r2SCAN meta-GGA predicts that Zr2MnIn (Pmma) (remark: With all its spins parallel, the crystal lies 13 meV per spin above this order in r2SCAN, which is far less than in the model. So its spins don't follow the model, and none of these values can be relied on) has a θCW of 795 K.
r2SCAN meta-GGA predicts that Hf3Bi (Cmcm) has a ⟨V_Bader⟩(Hf) of 20.5 Å³ and a ⟨V_Bader⟩(Bi) of 30.5 Å³.
r²SCAN + SOC gives Hf3VFe8 (R3m) a MCA constant of 0.98 MJ/m³, an anisotropy energy E_ani of 0.11 meV per magnetic atom, a μ₀H_K of 2.6 T, a magnetic hardness parameter √(K/(μ₀M_s²)) of 1.17, a theoretical limit of the magnetic energy product (BH)_max of 179 kJ/m³ and a net spin magnetization of 0.95 T.
r²SCAN shifted to the HSE06 gap predicts that Na3Yb2(BO3)3 (Amm2) has a refractive index for 589 nm light polarised parallel to the a-axis of 1.72, a refractive index nb at 589 nm of 1.71 and a refractive index nc at 589 nm of 1.69.
HSE06 hybrid DFT predicts that K6Be4O(CO3)6 (R-3) has a theoretical electronic band gap of 6.67 eV.
r2SCAN meta-GGA gives MgZr5Ni6 (Immm) a partial DOS of Zr 4d states at EF per eV and Zr atom of 0.94 and a partial DOS of Ni 3d states at EF per eV and Ni atom of 0.51.
r²SCAN+rVV10 predicts that Rb2LiCuCl4 (Fddd) has a convex hull distance ΔE_hull of 26 meV/atom, a cohesive energy of the solid of 3.40 eV per atom and a theoretical density of 3.07 g cm⁻³.
r²SCAN+U predicts that Ba3ZnMo2O9 (C2) has a hole mass along the b-axis of 2.7 m₀, a hole mass 7° off the c-axis of 5.0 m₀ and a hole effective mass mh* at 7° from the (100) normal of 7.5 m₀.
r2SCAN meta-GGA gives LaFeNi3Cu (P-6m2) a logarithmic volume derivative of the magnetic moment of 0.82 and an inverse volume compressibility of 128 GPa.
r2SCAN meta-GGA gives Li3BaReN3 (R-3) a mh* (ab plane) of 0.95 m₀ and a mh* (∥ c) of 5.5 m₀.
HSE06 hybrid DFT gives Ca2WMoO6 (P21/c) a theoretical electronic band gap of 1.16 eV.
r2SCAN meta-GGA gives Tl4P2O7 (C2/c) a mean Bader charge on thallium atoms of 0.77 e, a mean Bader charge on phosphorus atoms of 3.84 e and a mean Bader charge on oxygen atoms of -1.54 e.